PBEsol ΔSCF on r2SCAN geometries predicts that a substitutional aluminum impurity neighboring a substitutional silicon impurity in cubic diamond (C) (charge +1, atom: Al with 9 C at 1.78 to 2.17 Å and 1 Si at 2.22 Å, part of the defect) (remark: such values missed their lab check, which had only other elements; one k-point can split like atoms by about 0.3 eV) has a core-level Al 2p binding-energy shift (relative to Al on C's site at charge -1) of 5.08 eV.

r2SCAN meta-GGA predicts that a Zn atom (neighbours O at 1.94, 1.98 and 1.98 Å; H at 1.62 Å; nearest metal Zn at 2.78 Å; 1.62 Å from the defect) at an O vacancy holding one H (charge -1; as H on metal; the missing O was bonded to 1 Ga and 3 Zn; nearest metals Zn at 1.7 Å, Ga at 1.8 Å, Zn at 2.1 Å, Zn at 2.1 Å and Ga at 3.4 Å) in amorphous In-Ga-Zn oxide (In:Ga:Zn = 1:3:6) (remark: not checked against measurements; a learned potential made the glass; it may ionize in a larger cell; metals trap two of the electrons, and in HSE06 such forms are almost never as stable as charge +1; without the cell's charged background, about 0.2 eV higher per unit of positive charge; with the core hole its sign may differ) has an initial-state Zn 1s binding-energy shift (relative to its element's mean in the defect-free film) of 0.17 eV and an initial-state Zn 1s binding-energy shift (relative to the same atom without the defect) of 0.18 eV.

ωB97M-V/SMD//B3LYP-D4 gives the first transition state in the aqueous cleavage of the In-O bond of [In(OH)3-OSi(OH)3]⁻ (a cluster model of a silicate of In) by HF2⁻ (3 further explicit waters, etchant at 1 mol/L, a path on which the metal first binds the new group; at this point: In-F forms) (remark: continuum solvation is poor at so high a charge) a In-F Wiberg bond order (forming bond) of 0.08.

r2SCAN meta-GGA gives Ni_i at the 90° Ga-core Shockley partial in GaP (F-43m) (Burgers vector 1/6⟨112⟩, line along ⟨110⟩, glide plane (111), core structure: glide set, with the double-period reconstruction, one defect per 15.4 Å of line) (remark: this method missed its lab check in Si; includes the potential of a charged line, which depends on the cell) a binding energy to the dislocation (positive if they attract, Fermi level at mid-gap, charge +1 at the core and 0 in the bulk) of 0.66 eV and a binding energy to the dislocation (positive if they attract, charge +1) of 1.37 eV.

optB86b-vdW on r2SCAN geometries gives vacancy-mediated magnesium diffusion in Ti5Si3 (P63/mcm) (substitutional on the Ti site, paired with a Ti vacancy, chemical potentials limited by the elemental phases or spontaneous vacancy formation, competing compounds neglected) (remark: the same calculation in r2SCAN missed its lab check; a structure wasn't relaxed in its final electronic state; diffusion in real samples may be far faster) an activation energy of diffusion with equilibrium vacancies (Ti-rich) of 5.42 eV and an activation energy of diffusion with equilibrium vacancies (Si-rich) of 4.18 eV.

DLPNO-CCSD(T)/CBS//B3LYP-D4 plus ωB97M-V/SMD solvation gives Si–Si oxidation by ClO⁻(aq) in silicon modeled as the SiH(SiH3)(OH)-SiH3 cluster (3 further explicit waters, etchant at 1 mol/L, a second alternative to the lowest path found, multistep oxidation) (remark: this method missed its lab check; only the oxidant's O transfer was searched, and its Cl transfer may be much faster) a Gibbs energy barrier at 25 °C (largest rise from the reactants or any minimum reached first) of 49.7 kJ/mol.

rev-vdW-DF2 with HSE06 band edges predicts that a palladium interstitial in zinc-blende InSb (μi = μi(pure element) for every species) (remark: an unsure finite-size correction; a lower state may be missing; not checked against measurements) has a formation energy with Fermi level in mid gap of 0.47 eV and a most stable charge with Fermi level in mid gap of 0.00 e.

DFT-LDA predicts that Gd-doped polar orthorhombic HfO2 (Pca2₁) with Gd on 6.25% of cation sites and charge-compensating vacancies on 1.56% of O sites (ε = +1% (biaxial), (111) film, Hf30Gd2O63 SQS supercell, uniform P reversal along the tetragonal-mediated path) (remark: the same calculation in r2SCAN+rVV10 missed its lab check; real films switch at far lower fields) has an intrinsic coercive field from the path's steepest slope (forward) of 12.7 MV/cm and an intrinsic coercive field from the path's steepest slope (backward) of 12.5 MV/cm.

r2SCAN meta-GGA gives vacancy-trapped bromine in Pt (Fm-3m) (exposed to Br2 gas at 1 bar, equilibrium vacancy population, compound formation suppressed) (remark: not checked against measurements; run without spin, though r2SCAN would give the crystal moments) a log10 of the solubility in Br atoms per host atom (100 °C) of -42.2, a log10 of the solubility in Br atoms per host atom (400 °C) of -24.8 and a log10 of the solubility in Br atoms per host atom (800 °C) of -16.7.

HISS predicts that a near-interface Ge dangling bond with three Ge back-bonds at HfO2/Ge(001) (0.7 Å into the Ge from interface 2, the lower (001) face of Ge against HfO2, total charge 0, reaction: Ge-H + HF → Ge-F + H2) (remark: one path at one site in one model; an end point may not be fully relaxed; more than one step, with one saddle converged; the path dips below its start; HSE06 and r2SCAN have different tops; not checked against measurements) has a forward barrier of 1.10 eV.

r2SCAN meta-GGA predicts that a freestanding 1.05-nm-thick (001)-oriented thin film of Ni2Si (Pnma) (18-atomic-layer slab, Ni-terminated on both sides, unrelaxed spacing of 0.64 Å to the subsurface Si layer) (remark: not checked against measurements) has an excess energy over the bulk crystal (0 K) of 0.280 eV/atom and an excess energy per nominal surface area (0 K) of 2.21 J/m².

HSE06 hybrid DFT gives Bi on In's site in bixbyite In2O3 (Ia-3) (charge +1, spin 1/2, on the In site with 6 O at a mean 2.19 Å, about C2 symmetry, nucleus: In with 6 O at 2.11 to 2.26 Å, 3.44 Å from the atom with the most spin, mean of 2 alike) (remark: the isotropic part lacks core polarization) an isotropic ¹¹⁵In hyperfine coupling a of -15.0 MHz and an axial ¹¹⁵In hyperfine coupling b (A∥ = a + 2b) of -0.39 MHz.

RPBE on rescaled r2SCAN geometries gives a freestanding 2.94-nm-thick (11-20)-oriented thin film of TaN (P-6m2) (20-layer slab at 300 K, current in the [1-100] direction) (remark: not checked against measurements) a ballistic conductance per width of 2.90 G₀/nm, a ballistic conductance per cross-sectional area of 0.0759 ×10¹⁵ S/m², a ratio to the bulk's ballistic conductance per area of 1.84, a ratio to the bulk's conductivity (at the same constant relaxation time) of 1.20 and a share of the ballistic conductance in the majority spin channel of 62 %.

harmonic transition-state theory on optB88-vdW//rev-vdW-DF2 predicts that MoI4* → MoI3* + I* over Si-terminated tetragonal MoSi2(112) in the presence of 4.0 N(CH3)2 per nm² (lateral cell area: 1.24 nm²) (remark: the same calculation in rev-vdW-DF2 missed its lab check on clean surfaces' barriers; the saddle has no imaginary mode on a rigid slab; the layer rearranges into a higher form than its reference, and a lower one may exist; may be too fast, as any rise to the separated fragments isn't counted) has a log10 of the reaction probability per collision from the gas (300 °C, if the layer doesn't block it) of -7.5.

r2SCAN+rVV10 gives the reaction Sr(OCH3)* + F* + Si(CH3)3(OCH3)(g) → Sr(OCH3)2* + SiF(CH3)3(g) at a top Sr atom (originally bonded to 7 F) on SrF2(111) facet (A = 1.29 nm² per surface cell) (remark: not checked against measurements) a reaction energy of the ligand's uptake of 0.33 eV.

r2SCAN meta-GGA gives an O atom (bonded to 2 In and 2 Ga; 3.63 Å from the defect) at an O vacancy (charge +2; the missing O was bonded to 2 In, 1 Ga and 1 Zn; nearest metals In at 2.3 Å, In at 2.5 Å, Ga at 2.5 Å, Zn at 2.5 Å and In at 3.3 Å) in amorphous In-Ga-Zn oxide (In:Ga:Zn = 1:2:1) (remark: such values missed their lab check; a learned potential made the glass) a quadrupole coupling C_Q of ¹⁷O of 2.18 MHz and a field-gradient asymmetry η of 0.82.

HSE06 hybrid DFT gives calcium replacing aluminum neighboring magnesium replacing aluminum in α-Al2O3 (R-3c) (charge -1, spin 1/2, about C1 symmetry, nucleus: Al with 6 O at 1.85 to 1.98 Å, 2.8 Å from the atom with the most spin) (remark: the isotropic part lacks core polarization) a principal ²⁷Al hyperfine value (smallest in size) of -10.1 MHz, a principal ²⁷Al hyperfine value (middle in size) of -11.8 MHz and a principal ²⁷Al hyperfine value (largest in size) of -12.6 MHz.

r2SCAN ΔSCF on r2SCAN+rVV10 geometries predicts that an In atom (in C4H10InO3; bonded to O and C, and to 2 O of the surface) of the adsorbed product of the step O-InEt2* + O3 → O-InEt(OOOEt)* (earlier: InEt3 binds at O-H and loses Et as C2H6) on silanol-terminated SiO2 (α-cristobalite, (101) face) with 4.9 single ≡Si–OH sites per nm² (adsorbate coverage of 0.61 per nm²) (remark: its lab check passed, but had no case like this; its calibration, in a metal, may not carry over; the product may have lower forms) has a core-level In 3d5/2 binding energy (from the vacuum level of the adsorbate-free surface, calibrated to one measured line) of 450.92 eV.

PBEsol on HSE06 geometries predicts that antimony replacing lanthanum in hexagonal La2O3 (charge +1, spin 1/2, about C3v symmetry, nucleus: O with 1 Sb at 1.99 Å and 3 La at 2.53 to 2.66 Å, 1.99 Å from the atom with the most spin, mean of 3 alike) (remark: this charge is never the stable one) has an isotropic ¹⁷O hyperfine coupling a of -48.3 MHz, an axial ¹⁷O hyperfine coupling b (A∥ = a + 2b) of -22.9 MHz, a quadrupole coupling eQVzz/h of ¹⁷O of -5.18 MHz and a net spin on the atom (in its Voronoi cell) of 0.150 electrons.

rev-vdW-DF2 gives the reaction AlH2I* → AlHI* + H* on Al-terminated NiAl(100) a Al-H distance in the transition state (breaking bond) of 2.64 Å, a magnitude of the transition state's imaginary frequency (rigid slab) of 89 cm-1, a net Bader charge on the adsorbate in the transition state of -1.19 e and a zero-point correction to the forward barrier of -0.06 eV.

HSE06 ΔSCF on r2SCAN+rVV10 geometries gives a Zr atom (bonded to 4 Cl, and to O and F of the surface) of intact adsorbed ZrCl4 on monoclinic HfO2 with a fluorinated (001) face carrying bridging fluorine at an areal density of 7.6 nm⁻² (adsorbate coverage of 0.95 per nm²) (remark: its lab check passed, but had no case like this; one of several forms of this termination; the surface is metastable, as it has a lower form; its calibration, in a metal, may not carry over; less sure for a transition metal in a compound) a core-level Zr 3d5/2 binding energy (from the vacuum level of the adsorbate-free surface, calibrated to one measured line) of 188.29 eV.

HSE06 on r2SCAN geometries predicts that an H atom (of a hydroxyl; nearest O at 1.014 and 1.55 Å; its O has Ga at 1.85 Å (which has 4 O), Ga at 2.10 Å (5 O), In at 2.37 Å (5 O)) at interstitial H (charge -1; as a hydroxyl; nearest metals Ga at 2.2 Å, Ga at 2.7 Å, Ga at 2.7 Å, Ga at 2.8 Å and In at 3.0 Å) in a-InGaZnO (In:Ga:Zn = 1:4:1) (remark: such values missed their lab check, which had only other elements; a learned potential made the glass; metals trap two of the electrons, and in HSE06 such forms are almost never as stable as charge +1; includes a lasting rearrangement of the glass) has a quadrupole coupling C_Q of ²H of 0.168 MHz and a field-gradient asymmetry η of 0.08.

r2SCAN meta-GGA predicts that the (11-20) surface of Ti2AlC (P63/mmc) (MAX-phase structure, 12.2 Å slab, relaxed in the 1×1 cell, cut between atomic planes 1.53 Å apart, with Ti, Al and C outermost on both sides, for the outermost Ti atom) (remark: may depend on the slab's thickness; r2SCAN probably overstates the clean faces' magnetism) has an outward displacement from the bulk site of -0.03 Å, a lateral displacement from the bulk site of 0.10 Å, a Bader charge of 1.24 e, a shortest Ti-C distance of 2.002 Å and an atomic magnetic moment of 0.38 μB.

r2SCAN with semicore states gives an O atom (bonded to 2 In and 1 Ga at 1.81 to 2.14 Å) in a-In-Ga-O (cation ratio In:Ga = 2:1) (pristine, quenched model 7) (remark: such values missed their lab check; a learned potential made the glass) a quadrupole coupling C_Q of ¹⁷O of 5.69 MHz.

PBEsol with spin–orbit coupling + Landauer transport predicts that the nitrogen-containing Σ = 3 (111)[1-10] symmetrical tilt (coherent twin) boundary in face-centred cubic Ir (interstitial, 1.3 solute atoms/nm²) (remark: the same calculation in r2SCAN missed its lab check on pure metals' clean boundaries; may not be converged) has a specific resistance added to the clean boundary's of 0.068 fΩ m², a specific resistance of 0.206 fΩ m², a mean electron reflection probability of 27.2 % and a Landauer conductance per area of 1.321 ×10¹⁵ S/m².

ωB97X-D3(BJ) predicts that the oxidative addition Mo(CO)5(g) + H2S(g) → MoH(SH)(CO)5(g) has a Hirshfeld charge on the Mo in the first reactant of 0.27 e, a S-H distance (reacting bond in the second reactant) of 1.34 Å, a S-H Mayer bond order (reacting bond in the second reactant) of 0.99 and a Hirshfeld charge on the S in the second reactant of -0.13 e.

ωB97X-D3(BJ) predicts that gaseous MoO2(NH2)(iPr-amd)⁺ (doublet, cation of: amido(N,N'-diisopropylacetamidinato)dioxomolybdenum) has a largest N-Mo-O angle of 121 degrees and a O-Mo-O angle of 112 degrees.

r2SCAN on HSE06 geometries gives C on O's site next to Nb on Zr's site in monoclinic ZrO2 (P21/c) (charge 0, spin 1/2, on the O site with 4 Zr at a mean 2.21 Å, about C1 symmetry, nucleus: Zr with 6 O at 2.04 to 2.32 Å and 1 C at 2.27 Å, 2.27 Å from the atom with the most spin) (remark: hardly checked against measurements for such a metal; this charge is never the stable one; the isotropic part is numerically unsure by about 3 MHz; the isotropic part lacks core polarization; in a test radical the isotropic part was over 25% off the all-electron value) an isotropic ⁹¹Zr hyperfine coupling a of -20.0 MHz.

r2SCAN+rVV10 gives EtSH adsorbed on Cu(100), with half a layer of Cl in fourfold hollows (c(2×2)) (molecularly adsorbed at 0.99 per nm²) (remark: not checked against measurements) an adsorption energy (negative if bound) of -0.31 eV.

optB88-vdW//rev-vdW-DF2 predicts that the reaction H2* + Cl* → HCl* + H* on Al/Cu-terminated η2-CuAl(001) (axes b < c < a) (remark: not checked against measurements) has a reaction energy (each species adsorbed separately) of 1.35 eV.

DD-PBE0 on HSE06 geometries gives phosphorus replacing silicon neighboring a silicon-site vacancy in hafnon (HfSiO4) (charge 0, spin 1/2, about C1 symmetry, nucleus: O with 1 O at 1.31 Å, part of the defect and with the most spin) an isotropic ¹⁷O hyperfine coupling a of -61.6 MHz, an axial ¹⁷O hyperfine coupling b (A∥ = a + 2b) of -118 MHz, a quadrupole coupling eQVzz/h of ¹⁷O of 19.2 MHz and a net spin on the atom (in its Voronoi cell) of 0.682 electrons.

HSE06 hybrid DFT predicts that boron replacing silicon neighboring oxygen on the nitrogen site in sinoite (Si2N2O) (charge -1, spin 1/2, about C1 symmetry, nucleus: N with 1 B at 1.54 Å and 2 Si at 1.69 to 1.71 Å, 1.54 Å from the atom with the most spin) (remark: this charge is never the stable one) has an isotropic ¹⁴N hyperfine coupling a of 51.3 MHz, an axial ¹⁴N hyperfine coupling b (A∥ = a + 2b) of 2.30 MHz, a quadrupole coupling eQVzz/h of ¹⁴N of -2.18 MHz, a field-gradient asymmetry η of 0.87, a net spin on the atom (in its Voronoi cell) of 0.062 electrons and a net s spin on the atom (in its PAW sphere) of 0.015 electrons.